Simulation summary

Compound & Symmetry & System & Theory & min. optical phonon freq. at Γ (imag. as negative) [cm-1] \\
\hline
NiPd & P63/mmc & - & MACE-MPA-0 (machine-learned potential) & 71.34 \\
SnSO$_5$ & Pnma & - & SevenNet-0 (machine-learned potential) & -146.2 \\
Nb2CN & P-3m1 & +2% biaxial strain in the (0001) plane & PBE & 153.8 \\
WNbO$_4$ & Cmmm & under biaxial strain of +4.5% in the (001) plane, other dimensions fixed & PET-MAD-S 1.6 (machine-learned potential) & 152.3 \\